DFT results

We ran DFT-r2SCAN on WCSe (C2/m) (on the lattice of WCS) and found that its average nearest-neighbor distance is 2.043 Å and its average Se-site bond length (15 nearest neighbors) is 2.795 Å.
We ran DFT-PBE on a nanosheet of CdCl2 and found that its average nearest-neighbor distance is 2.677 Å, its separation of the outermost nuclei along the surface normal is 2.882 Å, its a-axis lattice constant is 3.908 Å and its average Cd-site bond length (6 nearest neighbors) is 2.677 Å.
We ran DFT-PBE on Co5Ru3 (#25) (at the lattice parameters of Fe3Co5) and found that its average nearest-neighbor distance is 2.398 Å and its average Ru-site bond length (8 nearest neighbors) is 2.505 Å.
When a sheet of Sb2S3 (+1.6% uniaxial strain along a shortest lattice vector, other dimensions held) is calculated with DFT-PBE, the average nearest-neighbor distance is 2.721 Å, the separation of the outermost nuclei along the surface normal is 6.461 Å, the shortest S–X distance (X in the first shell) is 2.673 Å and the distance from sulfur to the furthest atom in its first coordination sphere is 2.916 Å.
When a nanosheet of ReWNbS6 (+3.6% in-plane biaxial strain) is calculated with DFT-r2SCAN, the average nearest-neighbor distance is 2.430 Å, the separation of the outermost nuclei along the surface normal is 3.110 Å, the shortest S–X distance (X in the first shell) is 2.403 Å and the distance from sulfur to the furthest atom in its first coordination sphere is 2.484 Å.
When Ru3OsAs8 (#12) (at the lattice parameters of OsRu3P8) is calculated with DFT-PBEsol, the average nearest-neighbor distance is 2.305 Å and the average As-site bond length (4 nearest neighbors) is 2.340 Å.
We ran DFT-PBE on MnNaO2 (#2) (uniaxially strained by +1% along [001], zero transverse strain) and found that its average nearest-neighbor distance is 2.035 Å, its shortest O–X distance (X in the first shell) is 1.920 Å and its distance from oxygen to the furthest atom in its first coordination sphere is 1.928 Å.
We ran DFT-PBE on Nb8CN7 (#164) (shear strain of +1.5% between the [1-100] and [0001] directions) and found that its average nearest-neighbor distance is 2.200 Å, its shortest Nb–X distance (X in the first shell) is 2.194 Å and its distance from niobium to the furthest atom in its first coordination sphere is 2.238 Å.
We ran DFT-r2SCAN on GaInSb2N4 (#6) (at the lattice parameters of InGaAl2N4) and found that its average nearest-neighbor distance is 1.950 Å and its average Sb-site bond length (4 nearest neighbors) is 2.138 Å.
When TiSiC2 (#186) (at the lattice parameters of HfSiC2) is calculated with DFT-PBEsol, the average nearest-neighbor distance is 2.003 Å and the average Ti-site bond length (4 nearest neighbors) is 2.082 Å.
We ran DFT-PBE on Al3P2Sb (#156) (at the lattice parameters of Ga3P2Sb) and found that its average nearest-neighbor distance is 2.430 Å and its average Al-site bond length (4 nearest neighbors) is 2.493 Å.
When TiFeO3 (R3c) (on the lattice of ScFeO3) is calculated with DFT-PBEsol, the average nearest-neighbor distance is 1.909 Å and the average Ti-site bond length (6 nearest neighbors) is 1.973 Å.